Computed values

When NiV8 [I4/mmm, no. 139] is calculated with r2SCAN, the elastic stiffness coefficient c33 is 300.4 GPa, the elastic stiffness coefficient c44 is 43.32 GPa, the Poisson's ratio (Voigt–Reuss–Hill average) is 0.369, the polycrystalline P-wave velocity is 6.433 km s⁻¹, the transverse sound velocity vt of the polycrystalline aggregate is 2.928 km s⁻¹ and the Debye temperature from elastic constants is 419.2 K.

We ran r2SCAN on a neutral F_i center in Al6GaP6As [R3m, no. 160] (42-atom cell, from the pure elements) and found that its E_form is -2.00 eV.

When Sn2Au8SiGeSb4 [C2/m, no. 12] is calculated with r2SCAN-L, the theoretical Eg is 0.00 eV.

We ran PBEsol+DMFT on Zn2Au3Ti [P4/mmm, no. 123] and found that its largest lasting magnetic moment of any d shell in the paramagnetic regime is 0.553 Bohr magnetons, its largest instantaneous d-electron local moment is 1.725 Bohr magnetons and its quasi-particle mass in units of the bare band mass is 1.432.

When Si substituting for As in In7As2Sb5 [C2/m] (1 in 6) is calculated with r2SCAN, the cell parameter a is 7.182 Å, the lattice constant b is 4.166 Å, the c lattice constant is 25.03 Å, the avg. dopant–NN distance (6 neighbors) is 2.818 Å and the change in average atomic volume is -0.206 %.

We ran vdW-DF2 on a neutral Cr-on-In antisite in a sheet of InCrS3 (20-atom cell) (remark: doubtful) and found that its CBM depth below vacuum is 5.69 eV.

We ran PBEsol on a Cu_Zn center in Zn2AgZr [P4/mmm, no. 123] (1 in 16) and found that its energy of substitution is 0.40 eV.

We ran r2SCAN on the (100) face of ZnPt2TiLa [I-4m2, no. 119] (4.0 Å film) and found that its density of electronic states g(E) within roughly 0.2 eV on either side of the Fermi level is 1.094 states/eV per atom.

When the (111) surface of Sc2CrH6 [Fm-3m] (3.7 Å film) is calculated with HISS, the CBM depth below vacuum is 1.91 eV.

When the (10-10) face of SnNiPd [P-62m, no. 189] (12.2 Å film) is calculated with r2SCAN, the density of electronic states g(E) within roughly 0.2 eV on either side of the Fermi level is 0.412 states/eV per atom.

We ran r2SCAN+SOC on ZnIrLa [Imma, no. 74] (remark: doubtful: it relaxed to a cell whose proportions differ from the given one's by over 8%) and found that its atomic volume is 19.3 Å³/atom.

We ran PBEsol on Fe13Co2Ir [P4/mmm] and found that its density of electronic states g(E) within roughly 0.4 eV on either side of the Fermi level is 0.817 states/eV per atom, its spin polarization ratio near the Fermi energy is 10.56 %, its GH is 103.6 GPa, its Young's modulus (Voigt–Reuss–Hill average) is 267.3 GPa, its elastic stiffness coefficient c11 is 302.2 GPa and its elastic stiffness coefficient c12 is 165.0 GPa.

When the (11-20) surface of ZrInSeS [R3m] (5.4 Å film) is calculated with PBEsol, the theoretical Eg is 0.00 eV.

When kieserite-type H2MnSeO5 is calculated with HSE12s (remark: not the ground state), the theoretical maximum gap around the Fermi energy is 4.123 eV, the theoretical energy separation between the highest filled and lowest empty states is 4.123 eV and the highest spin moment of any atom is 4.648 Bohr magnetons.

We ran HISS on a neutral Sc vacancy in ScNi4Ga [Cmmm] (36-atom cell) and found that its density of electronic states g(E) within roughly 0.4 eV on either side of the Fermi level is 0.380 states/eV per atom.

We ran HSE06 on a neutral V_P center (site 1 of 4) in AlGa6N3P4 [R3m, no. 160] (42-atom cell) and found that its theoretical energy separation between the highest filled and lowest empty states is 0.000 eV.